Computed values

crystal; symmetry; functional; D(E_F) [per eV per atom]
yttrium palladium germanide YPdGe3; #10; r²SCAN; 0.26
Ca3GaSi3; Imm2; r²SCAN; 0.37